Q: What does PBEsol give for tetragonal CaI₄Li₂ in P-42m?
A: The electron effective mass m* is 0.33 m₀.